compound; symmetry; functional; ⟨d⟩ from the Ni site to its 12 NNs [Å]
NiPd7Al8; Cm; r2SCAN; 2.757
Ni3Ag2Cu2; C2/m; PBEsol; 2.528
Ni2Cu5; C2/c; r2SCAN; 2.502
Ni3Cu2Co2; C2/m; PBEsol; 2.465
MnNi2; Cm; r2SCAN; 2.524
Ni3Au8; C2/m; r2SCAN; 2.803
MnCo4Ni; P2/m; r2SCAN; 2.526
NiAg3Cu4; P2/m; PBEsol; 2.676
Ni8Sn3; C2/m; PBEsol; 2.621
NiAu5; P2/m; PBEsol; 2.812
Ni3Co2; C2/c; r2SCAN; 2.465
Ni2Cu; P2/m; PBEsol; 2.468